Computed values

| Compound | Symmetry | Theory | Remark | Highest spin moment of any atom [Bohr magnetons] |
|---|---|---|---|---|
| InCuCoSc | #216 | r2SCAN | doubtful | 1.629 |